Calculated properties

the gas-phase formation of Mo(SiHCl2)F4 and HF from MoF5 and SiH2Cl2 by silylation was studied in ωB97X-D3(BJ), where its Mo–F interatomic distance for the bond that reacts in the first reactant equals 1.81 Å, its Mo–F Mayer bond order in the first reactant (reacting bond) equals 0.96, its first reactant's Hirshfeld charge on molybdenum equals 1.08 e, its length of the reacting H–Si bond in the second reactant equals 1.47 Å and its Mayer bond order in reactant 2 of the H–Si bond involved in the reaction equals 0.94.